Computed values

| compound | symmetry | case | method | remark | result |
|---|---|---|---|---|---|
| MgInAlTe<sub>4</sub> | No. 82 | In<sub>Mg</sub>, growth conditions most conducive to defect formation | r²SCAN+rVV10 with HSE06 band edges | - | formation energy with Fermi level at valence band top (charge +1) -1.11 eV; formation energy with Fermi level at valence band top (charge -1) 2.69 eV |
| MgV<sub>4</sub>O<sub>10</sub>·4H<sub>2</sub>O(100) surface | No. 2 | top layer O, then H | r²SCAN+U | - | tensile surface stress averaged over directions 0.3 N/m |
| Mo<sub>x</sub>Sn<sub>1−x</sub>O<sub>2</sub> (x = 0.5) | No. 136 | random solid solution | r²SCAN+U | - | mean sizes of spin moments in atomic spheres (Mo) 1.16 μB |
| titanium pyroarsenate | No. 15 | Ti<sub>i</sub> | r²SCAN with HSE06 band edges | further charges may be stable | unpaired electrons (charge +4) 0.00; unpaired electrons (charge +3) 1; unpaired electrons (charge +2) 0.00 |
| C<sub>8</sub>H<sub>8</sub>BF<sub>2</sub>LiN<sub>2</sub>O<sub>4</sub>(110) surface | No. 11 | top layer F, then H (out of CH<sub>2</sub>), BO (out of BOF), F (out of NF), C, H, COH (out of COH<sub>3</sub>), CO (out of COH) and C<sub>2</sub>H, from the bulk band edges | r²SCAN+rVV10 | - | ionization potential 7.98 eV |
| Ba<sub>3</sub>Ge<sub>2</sub>N<sub>2</sub>(20-1) surface | No. 11 | top layer Ba, then Ba and BaGeN | r²SCAN+rVV10 | - | outer atoms move out from slab middle (Ba) -0.06 Å |
| ZB gallium arsenide | - | (O<sub>As</sub>–O<sub>As</sub>) defect complex | hybrid DFT (HSE06) | - | metastable transition level above valence band (+2/+1) 0.55 eV; metastable transition level below conduction band (+2/+1) 0.80 eV |
| antifluorite magnesium silicide | - | neutral V<sub>Mg</sub>, Mg-rich limit | DFT (r2SCAN) | - | unrelaxed formation energy 2.20 eV; change of net moment 0.0 μB |